With r2SCAN+rVV10, we obtain for Rb3SrHg2Cl9 [P-3m1] an avg. Bader vol. (Rb) of 31.9 Å³, an avg. Bader vol. (Sr) of 17.7 Å³, an avg. Bader vol. (Hg) of 18.8 Å³ and an avg. Bader vol. (Cl) of 34.3 Å³.